crystal; space group; case; theory; remark; result
Tl4As3Bi; P-43m; -; PBEsol; without LO-TO splitting; highest Γ-point phonon frequency 170 1/cm
Ge2S3; R-3m; -; rVV10; -; electronic DOS in a window of about ±0.2 eV centered on the Fermi energy 0.422 states/eV per atom
CsK3H4; I4/mmm; at p = 4.5 GPa; PBEsol; -; volume per atom 19.7 A^3/atom
IrPtAl2; Cmme; -; PBEsol; -; "electronic DOS in a window of about ±0.2 eV centered on the Fermi energy 0.451 states/eV per atom; G_VRH 85.13 GPa; Young's modulus (Voigt–Reuss–Hill average) 225.3 GPa; Hill-averaged Poisson ratio 0.324; longitudinal sound velocity v_l (polycrystalline) 5.021 km/s; v_t (polycrystal) 2.564 km/s"